DFT results

ZrNbRuC (P-6m2), (11-20) surface, 6.2 Å film / r2SCAN+SOC (remark: doubtful: it includes the strain energy of another functional's geometry) / surface energy 2.22 J/m²
MnPbBr4 (No. 10), freestanding sheet, 2 monolayers / SevenNet-0+D3(BJ) (machine-learned potential) / cleavage energy 0.20 J/m²
Au2CaBaAs2 (No. 164), (11-20) surface, film 4.5 angstroms in thickness / HSE06 / calculated electronic band gap 1.16 eV
ZnCd4Se3STe (No. 5) / SevenNet-0 (machine-learned potential) / cell volume per atom 28.9 Å³/atom
Mo3WTaN5 (No. 156), neutral N vacancy (site 3 of 5), supercell of 40 atoms / PBEsol / density of states within about 0.4 eV of the Fermi energy 0.467 states/eV per atom
MgPtO3 (R3c), In substituting for Mg, 1 in 8 / r2SCAN / lattice constant a 5.197 Å / cell length c 13.83 Å / average nearest-neighbor distance at the 6-coordinate dopant site 2.158 Å / lattice volume change on a per-atom basis 2.440 %
ScPd5In4 (P4/mmm), neutral In-on-Sc antisite, 40-atom cell / r2SCAN / mean radial displacement of the defect's first coordination shell (positive outward) 0.038 Å / largest displacement magnitude among host-lattice atoms 0.039 Å
Pt2Sn5, (10-11) film, about 8 Å thick / SG4 / work function Φ 4.09 eV